DFT results

[PBEsol] tetragonal ordered Sr₀.₅Ca₀.₅TiO₃ (I-42m), +1.6% biaxial strain in the (001) plane, other dimensions held: mean distance to the nearest neighbour = 2.077 Å, shortest distance from O to its first shell of neighbours = 1.953 Å, longest distance from O to its first shell of neighbours = 1.975 Å
[PBE] NbMoN2 (P-3m1), on the lattice of WMoN2: mean distance to the nearest neighbour = 2.179 Å, mean distance from the Nb site to its 6 nearest neighbours = 2.207 Å